Calculated properties

WAlGe [Fdd2] / r²SCAN / Al–Ge nearest-neighbor distance 2.59 angstrom / W–Al nearest-neighbor distance 2.62 angstrom